Computed values

| Crystal | Space group | Case | Method | Average DOS within approximately ±0.2 eV of the Fermi level [states/eV per atom] | Strain energy [meV per atom] | Axial stress under uniaxial loading (tensile positive) [GPa] |
|---|---|---|---|---|---|---|
| cubic Ta3VC4 | Pm-3m | uniaxial [001] strain of +0.8% | GGA-PBEsol | 0.441 | 1.041 | 4.688 |